{"compound": "reaction MoCp2* → Mo(Cp)* + (Cp)* on Mo(321)", "method": "harmonic transition-state theory on rev-vdW-DF2", "remark": "this method missed its lab check on barriers; the barrier may be too low, as DFT didn't follow the whole path", "log10 kf(200 °C) in s⁻¹": 10.6, "log10 kf(300 °C) in s⁻¹": 11.0, "log10 kf(400 °C) in s⁻¹": 11.3, "log10 of the reverse reaction rate per site in s⁻¹ at unit coverages and 300 °C": 6.4}